DFT results

compound	symmetry	system	functional	remark	result	experimental value
gold thallium selenide (AuTlSe2)	No. 119	(100) surface plane, 9.1 Å thick film	PET-OMAD-S (machine-learned potential)	doubtful: the cells may differ in a second way, such as a distortion that only some of them made, so their differences needn't come from the stated change	surface energy 0.1 J/m2	-
Ti3CN2	No. 164	-	DFT (PBEsol)	-	lattice constant a 2.995 Å; lattice constant c 7.341 Å	-
ordered HfSi0.5Sn0.5	No. 11	-	PET-MAD-S 1.6 (machine-learned potential)	-	lowest optical phonon at the zone centre (negative if imaginary) 81.31 cm⁻¹	-
Ti4Nb2C3N3	No. 6	W-for-Ti substitution (WTi) (site 4 of 4), 25% W doping	r2SCAN+SOC	-	density of states within about 0.4 eV of the Fermi level 0.355 states/eV per atom	-
intermetallic CoPtCu5	No. 8	(010) surface plane, 3.9 Å thick film	DFT (PBEsol)	-	surface energy 2.1 J/m2	-
delta′-Ti2N	-	neutral Ti self-interstitial (Ti_{i}), 30-atom supercell	DFT (PBEsol)	-	largest shift of a host atom 0.950 Å	-
Zr3HfO8	Amm2	neutral Li interstitial, 24-atom cell	PW91	-	net spin moment of the cell 0.961 μB; largest spin moment on one atom 0.122 μB	-
hafnium zirconium platinum sulfide (HfZrPtS6)	-	sheet	DFT (PBE)	-	electron affinity 5.0 eV	-
wurtzite GaP	-	(11-20) surface plane, 9.7 Å thick film	DFT (PBE)	-	ionization energy 5.5 eV	GaP (F-43m): ionisation energy = 6.05 eV
zinc selenide (ZnSe)	No. 225	-	r2SCAN meta-GGA	-	highest zone-centre vibration of the computed cell 162.5 cm⁻¹	-
titanium cobalt nickel silicide (TiCoNi2Si2)	No. 26	-	PET-OMat-S (machine-learned potential)	-	bulk modulus 171 GPa	-
intermetallic HgAg3	No. 221	(111) surface plane, 9.4 Å thick film	DFT-LDA	-	density of states within about 0.2 eV of the Fermi level 0.430 states/eV per atom	-
C15 HfV2	-	Ta-for-Hf substitution (Ta_{Hf}), 1 in every 8 substituted	r2SCAN meta-GGA	-	lattice constant a 7.271 Å; mean distance from the doped site to its 16 nearest neighbours 2.997 Å; change in volume per atom -0.865 %	-
intermetallic TiW	No. 65	(010) surface plane, 9.1 Å thick film	PET-OMAD-S (machine-learned potential)	-	surface energy 2.4 J/m2	-
4H-NbSe2	P-6m2	sheet, 1 layer	PBE+D3(BJ)	-	formation energy -0.7 eV/atom	-
wurtzite GaAs	P63mc	(10-10) surface, 13.7 Å film	DFT (PBE)	-	ionization energy 4.8 eV	GaAs (F-43m): ionisation energy = 5.47 eV (vacuum-cleaved surface)
Sc2InGaO6	Cm	neutral O vacancy (next to 2 Ga), 30-atom cell, from the pure elements	r2SCAN meta-GGA	-	formation energy 5.3 eV	-
Al2AsPO8	No. 82	-	PBE+D3(BJ)	doubtful: it includes the strain energy of another functional's geometry	formation energy -2.3 eV/atom	-
cubic CsO4Cl	No. 216	(001) surface plane, 12.1 Å thick film	DFT-LDA	doubtful: it includes the strain energy of another functional's geometry	surface energy 0.1 J/m2	-
ordered SnSe0.5Te0.5	No. 166	(11-20) surface plane, 4.3 Å thick film	DFT (PBEsol)	-	surface energy 0.3 J/m2	-
CdZnSeTe	P3m1	(11-20) surface, 4.3 Å film	PET-OMAD-S+D3(BJ) (machine-learned potential)	-	surface energy 0.4 J/m2	-
Al10Sb5PAs4	No. 1	neutral missing Al atom (VAl) (site 4 of 10), 40-atom cell, chemical potentials of the pure elements	SevenNet-0 (machine-learned potential)	-	formation energy 1.5 eV	-
platinum germanide (PtGe4)	No. 125	-	PET-MAD-S 1.6 (machine-learned potential)	-	elastic constant C44 30.46 GPa	-
Mg3ZnGe4O12	No. 5	-	DFT-LDA	doubtful: it includes the strain energy of another functional's geometry	formation energy -2.3 eV/atom	-